PBEsol predicts that the band of the O-H stretch of weakly hydrogen-bonded OH bonded to Si (the higher in wavenumber of 2 such; 2 modes per cell) at the reacting site after the step O-SiMe3* + AlCl3 → O-AlCl2* + SiMe3Cl (earlier: SiMe3(NMe2) binds at O-H and loses NMe2 as HNMe2) on hydroxylated α-cristobalite SiO<sub>2</sub>(101) (single silanols, 4.9 OH/nm²) (cell area 1.6 nm²) (remark: such values missed their lab check in r2SCAN+rVV10; the product may have lower forms) has an intensity-weighted ⟨ν̃_harm⟩ of 3566 cm-1. transition-state theory on RPBE with PBEsol's prefactor gives an individual Mn atom on the (100) surface of Pd (remark: the same calculation in r2SCAN+rVV10 missed its lab check on barriers; the slab's magnetism may be an artefact; the prefactor is assumed, and may be tenfold off) a Γ<sub>ex</sub> per path for adatom exchange with a surface atom at 25 °C of 83 s⁻¹, a Γ<sub>ex</sub> per path for adatom exchange with a surface atom at 100 °C of 11000 s⁻¹, a Γ<sub>ex</sub> per path for adatom exchange with a surface atom at 250 °C of 3.2e+06 s⁻¹ and a Γ<sub>ex</sub> per path for adatom exchange with a surface atom at 400 °C of 7.2e+07 s⁻¹.